Relaxed structures from a DFT study of CHOH adsorbed on Ru(10-15) precovered with 8.9 O per nm²

They can include metastable forms and reference structures, such as a clean host or a free molecule. Learned potentials proposed many of the starting structures, and made any amorphous part.

A slab (CH2O13Ru80), relaxed in rev-vdW-DF2 with the first 40 atoms held:
96
Lattice="12.5651 0 0 -1.1695 10.7792 0 0 0 22.5" pbc="T T F"
Ru 6.883 0.747 6
Ru 6.591 3.442 6
Ru 6.299 6.136 6
Ru 6.006 8.831 6
Ru 0.308 0.034 6.134
Ru 0.016 2.728 6.134
Ru -0.276 5.423 6.134
Ru -0.569 8.118 6.134
Ru 4.544 1.856 6.804
Ru 4.252 4.551 6.804
Ru 3.96 7.246 6.804
Ru 3.667 9.941 6.804
Ru 10.535 1.143 6.937
Ru 10.242 3.838 6.937
Ru 9.95 6.533 6.937
Ru 9.657 9.227 6.937
Ru 2.498 0.271 7.607
Ru 2.205 2.966 7.607
Ru 1.913 5.661 7.607
Ru 1.621 8.355 7.607
Ru 8.196 2.252 7.741
Ru 7.903 4.947 7.741
Ru 7.611 7.642 7.741
Ru 7.318 10.337 7.741
Ru 0.159 1.381 8.411
Ru -0.134 4.075 8.411
Ru -0.426 6.77 8.411
Ru -0.718 9.465 8.411
Ru 6.149 0.667 8.544
Ru 5.857 3.362 8.544
Ru 5.564 6.057 8.544
Ru 5.272 8.752 8.544
Ru 10.385 2.49 9.214
Ru 10.092 5.185 9.214
Ru 9.8 7.88 9.214
Ru 9.508 10.574 9.214
Ru 3.81 1.777 9.348
Ru 3.518 4.471 9.348
Ru 3.225 7.166 9.348
Ru 2.933 9.861 9.348
Ru 8.348 0.898 9.995
Ru 8.046 3.599 10.002
Ru 7.761 6.303 9.993
Ru 7.47 8.987 10.007
Ru 1.784 0.199 10.141
Ru 1.468 2.886 10.11
Ru 1.201 5.579 10.142
Ru 0.906 8.279 10.125
Ru 5.964 2.017 10.812
Ru 5.674 4.701 10.812
Ru 5.395 7.423 10.782
Ru 5.106 10.075 10.783
Ru 11.97 1.294 10.937
Ru 11.677 3.998 10.937
Ru 11.385 6.692 10.923
Ru 11.097 9.38 10.922
Ru 3.947 0.398 11.594
Ru 3.701 3.129 11.617
Ru 3.356 5.847 11.596
Ru 3.055 8.511 11.636
Ru 9.678 2.401 11.832
Ru 9.396 5.118 11.832
Ru 9.111 7.805 11.842
Ru 8.806 10.497 11.837
Ru 1.099 6.92 12.344
Ru 0.801 9.646 12.346
Ru 1.641 1.504 12.42
Ru 1.339 4.272 12.421
Ru 7.518 0.81 12.474
Ru 7.202 3.509 12.513
Ru 6.94 6.211 12.473
Ru 6.573 8.893 12.547
Ru 11.914 2.657 13.191
O 9.017 3.705 13.229
Ru 11.646 5.363 13.166
Ru 11.391 8.056 13.16
O 8.417 9.093 13.238
Ru 11.065 10.73 13.167
O 9.322 1.003 13.259
O 2.628 3.012 13.265
O 8.747 6.408 13.258
Ru 5.371 1.917 13.372
Ru 5.075 4.672 13.372
Ru 4.7 7.334 13.367
Ru 4.408 10.013 13.367
O 0.556 1.409 14.144
O 0.261 4.134 14.147
O 0.094 6.827 14.077
O -0.195 9.522 14.084
O 5.375 0.548 14.729
O 5.184 3.29 14.693
O 4.786 6.01 14.729
C 4.116 8.626 14.926
H 3.053 8.512 15.204
H 5.791 8.804 15.848
O 4.839 8.703 16.051

A slab (CH2O13Ru80), relaxed in rev-vdW-DF2 with the first 40 atoms held:
96
Lattice="12.5651 0 0 -1.1695 10.7792 0 0 0 22.5" pbc="T T F"
Ru 6.883 0.747 6
Ru 6.591 3.442 6
Ru 6.299 6.136 6
Ru 6.006 8.831 6
Ru 0.308 0.034 6.134
Ru 0.016 2.728 6.134
Ru -0.276 5.423 6.134
Ru -0.569 8.118 6.134
Ru 4.544 1.856 6.804
Ru 4.252 4.551 6.804
Ru 3.96 7.246 6.804
Ru 3.667 9.941 6.804
Ru 10.535 1.143 6.937
Ru 10.242 3.838 6.937
Ru 9.95 6.533 6.937
Ru 9.657 9.227 6.937
Ru 2.498 0.271 7.607
Ru 2.205 2.966 7.607
Ru 1.913 5.661 7.607
Ru 1.621 8.355 7.607
Ru 8.196 2.252 7.741
Ru 7.903 4.947 7.741
Ru 7.611 7.642 7.741
Ru 7.318 10.337 7.741
Ru 0.159 1.381 8.411
Ru -0.134 4.075 8.411
Ru -0.426 6.77 8.411
Ru -0.718 9.465 8.411
Ru 6.149 0.667 8.544
Ru 5.857 3.362 8.544
Ru 5.564 6.057 8.544
Ru 5.272 8.752 8.544
Ru 10.385 2.49 9.214
Ru 10.092 5.185 9.214
Ru 9.8 7.88 9.214
Ru 9.508 10.574 9.214
Ru 3.81 1.777 9.348
Ru 3.518 4.471 9.348
Ru 3.225 7.166 9.348
Ru 2.933 9.861 9.348
Ru 8.34 0.906 10.008
Ru 8.051 3.601 10.004
Ru 7.758 6.293 10.008
Ru 7.459 8.989 10.001
Ru 1.779 0.191 10.117
Ru 1.488 2.885 10.118
Ru 1.192 5.585 10.12
Ru 0.899 8.275 10.123
Ru 5.983 2.01 10.807
Ru 5.682 4.705 10.802
Ru 5.394 7.406 10.797
Ru 5.109 10.1 10.803
Ru 11.968 1.306 10.943
Ru 11.679 3.991 10.943
Ru 11.095 9.371 10.941
Ru 11.391 6.713 10.957
Ru 3.926 0.425 11.595
Ru 3.64 3.122 11.592
Ru 3.345 5.81 11.591
Ru 3.051 8.516 11.597
Ru 9.692 2.415 11.845
Ru 8.82 10.504 11.839
Ru 9.404 5.111 11.853
Ru 9.116 7.8 11.852
Ru 1.701 1.542 12.336
Ru 1.412 4.239 12.332
Ru 1.161 6.935 12.335
Ru 0.829 9.634 12.331
Ru 7.485 0.812 12.519
Ru 7.19 3.51 12.514
Ru 6.882 6.199 12.493
Ru 6.591 8.894 12.514
O 9.305 1.008 13.244
Ru 11.972 2.666 13.17
O 9.008 3.704 13.246
Ru 11.701 5.354 13.166
O 8.397 9.1 13.227
Ru 11.113 10.752 13.172
O 8.685 6.387 13.286
Ru 11.377 8.056 13.301
Ru 5.282 1.936 13.352
Ru 4.991 4.631 13.355
Ru 4.693 7.325 13.352
Ru 4.403 10.024 13.353
O 0.19 6.804 14.042
O 0.7 1.451 14.062
O 0.412 4.13 14.06
O -0.112 9.576 14.073
O 5.253 0.572 14.695
O 4.953 3.265 14.693
O 4.657 5.959 14.694
H 9.06 6.896 14.674
O 4.378 8.654 14.693
C 10.422 8.166 15.011
O 9.427 7.478 15.441
H 10.824 8.845 15.785

A slab (CH2O13Ru80), relaxed in rev-vdW-DF2 with the first 40 atoms held:
96
Lattice="12.5651 0 0 -1.1695 10.7792 0 0 0 22.5" pbc="T T F"
Ru 6.883 0.747 6
Ru 6.591 3.442 6
Ru 6.299 6.136 6
Ru 6.006 8.831 6
Ru 0.308 0.034 6.134
Ru 0.016 2.728 6.134
Ru -0.276 5.423 6.134
Ru -0.569 8.118 6.134
Ru 4.544 1.856 6.804
Ru 4.252 4.551 6.804
Ru 3.96 7.246 6.804
Ru 3.667 9.941 6.804
Ru 10.535 1.143 6.937
Ru 10.242 3.838 6.937
Ru 9.95 6.533 6.937
Ru 9.657 9.227 6.937
Ru 2.498 0.271 7.607
Ru 2.205 2.966 7.607
Ru 1.913 5.661 7.607
Ru 1.621 8.355 7.607
Ru 8.196 2.252 7.741
Ru 7.903 4.947 7.741
Ru 7.611 7.642 7.741
Ru 7.318 10.337 7.741
Ru 0.159 1.381 8.411
Ru -0.134 4.075 8.411
Ru -0.426 6.77 8.411
Ru -0.718 9.465 8.411
Ru 6.149 0.667 8.544
Ru 5.857 3.362 8.544
Ru 5.564 6.057 8.544
Ru 5.272 8.752 8.544
Ru 10.385 2.49 9.214
Ru 10.092 5.185 9.214
Ru 9.8 7.88 9.214
Ru 9.508 10.574 9.214
Ru 3.81 1.777 9.348
Ru 3.518 4.471 9.348
Ru 3.225 7.166 9.348
Ru 2.933 9.861 9.348
Ru 8.366 0.898 10.01
Ru 8.063 3.603 10.002
Ru 7.752 6.298 9.99
Ru 7.468 8.984 10.014
Ru 1.759 0.196 10.128
Ru 1.453 2.894 10.111
Ru 0.874 8.262 10.108
Ru 1.194 5.588 10.178
Ru 5.974 2.017 10.79
Ru 5.681 4.715 10.795
Ru 5.397 7.404 10.823
Ru 5.086 10.079 10.809
Ru 11.93 1.304 10.939
Ru 11.668 3.984 10.944
Ru 11.394 6.686 10.874
Ru 11.129 9.418 10.96
Ru 3.969 0.437 11.595
Ru 3.691 3.123 11.638
Ru 3.371 5.813 11.629
Ru 3.108 8.516 11.639
Ru 9.336 5.115 11.737
Ru 8.786 10.483 11.739
Ru 9.59 2.399 11.81
Ru 9.101 7.763 11.803
Ru 1.568 1.42 12.384
Ru 1.335 4.252 12.38
Ru 0.708 9.681 12.368
Ru 7.571 0.907 12.482
Ru 7.324 3.476 12.478
Ru 6.968 6.163 12.458
Ru 1.005 6.884 12.47
Ru 6.632 8.913 12.506
Ru 11.468 5.422 13.183
Ru 11.348 8.091 13.196
O 8.451 9.112 13.22
Ru 11.057 10.691 13.239
Ru 5.323 1.923 13.348
Ru 11.769 2.548 13.327
O 2.517 2.885 13.261
O 1.962 8.453 13.286
Ru 5.095 4.622 13.367
O 9.634 6.261 13.378
Ru 4.806 7.306 13.363
Ru 4.507 10.07 13.37
O 8.562 2.303 13.583
O 0.131 4.086 13.983
O -0.03 6.837 14.222
O 11.163 1.136 14.331
O 5.302 0.572 14.72
O 5.032 3.263 14.693
O 4.931 5.975 14.72
O 4.621 8.676 14.683
H 9.105 9.082 14.847
C 10.999 9.283 14.854
O 9.851 9.114 15.509
H -0.734 9.387 15.57

A slab (CH2O13Ru80), relaxed in rev-vdW-DF2 with the first 40 atoms held:
96
Lattice="12.5651 0 0 -1.1695 10.7792 0 0 0 22.5" pbc="T T F"
Ru 6.883 0.747 6
Ru 6.591 3.442 6
Ru 6.299 6.136 6
Ru 6.006 8.831 6
Ru 0.308 0.034 6.134
Ru 0.016 2.728 6.134
Ru -0.276 5.423 6.134
Ru -0.569 8.118 6.134
Ru 4.544 1.856 6.804
Ru 4.252 4.551 6.804
Ru 3.96 7.246 6.804
Ru 3.667 9.941 6.804
Ru 10.535 1.143 6.937
Ru 10.242 3.838 6.937
Ru 9.95 6.533 6.937
Ru 9.657 9.227 6.937
Ru 2.498 0.271 7.607
Ru 2.205 2.966 7.607
Ru 1.913 5.661 7.607
Ru 1.621 8.355 7.607
Ru 8.196 2.252 7.741
Ru 7.903 4.947 7.741
Ru 7.611 7.642 7.741
Ru 7.318 10.337 7.741
Ru 0.159 1.381 8.411
Ru -0.134 4.075 8.411
Ru -0.426 6.77 8.411
Ru -0.718 9.465 8.411
Ru 6.149 0.667 8.544
Ru 5.857 3.362 8.544
Ru 5.564 6.057 8.544
Ru 5.272 8.752 8.544
Ru 10.385 2.49 9.214
Ru 10.092 5.185 9.214
Ru 9.8 7.88 9.214
Ru 9.508 10.574 9.214
Ru 3.81 1.777 9.348
Ru 3.518 4.471 9.348
Ru 3.225 7.166 9.348
Ru 2.933 9.861 9.348
Ru 8.382 0.9 10.037
Ru 8.03 3.615 9.99
Ru 7.753 6.301 10.005
Ru 7.453 8.978 9.988
Ru 1.773 0.179 10.12
Ru 1.466 2.891 10.103
Ru 1.207 5.566 10.149
Ru 0.902 8.289 10.137
Ru 5.979 2.023 10.8
Ru 5.692 4.685 10.843
Ru 5.389 7.405 10.822
Ru 5.105 10.089 10.806
Ru 11.678 4.022 10.908
Ru 11.394 6.7 10.937
Ru 11.102 9.368 10.908
Ru 11.958 1.287 10.951
Ru 3.951 0.405 11.606
Ru 3.696 3.107 11.65
Ru 3.359 5.836 11.615
Ru 3.039 8.504 11.617
Ru 9.683 2.377 11.735
Ru 9.417 5.136 11.82
Ru 9.129 7.811 11.849
Ru 8.777 10.541 11.762
Ru 1.574 1.489 12.329
Ru 1.312 4.225 12.438
Ru 1.103 6.917 12.361
Ru 0.787 9.69 12.371
Ru 7.587 0.782 12.493
Ru 6.936 6.196 12.511
Ru 6.642 8.938 12.502
Ru 7.287 3.503 12.557
Ru 12.185 0.045 13.186
Ru 11.855 2.544 13.202
O 9.188 3.672 13.183
Ru 11.66 5.391 13.173
Ru 11.418 8.035 13.18
O 8.481 9.201 13.219
O 2.541 2.911 13.277
O 8.734 6.409 13.267
Ru 5.295 1.904 13.416
Ru 5.044 4.658 13.381
Ru 4.742 7.335 13.364
Ru 4.365 9.985 13.353
O 7.216 2.025 13.965
O 0.196 4.035 14.135
O 0.156 6.829 14.109
O -0.254 9.609 14.077
O 4.926 0.467 14.636
H 9.602 1.063 14.559
O 4.818 3.307 14.674
O 4.813 5.998 14.726
O 4.362 8.63 14.709
C 11.512 1.236 14.795
O 10.268 1.092 15.286
H 12.214 1.29 15.645
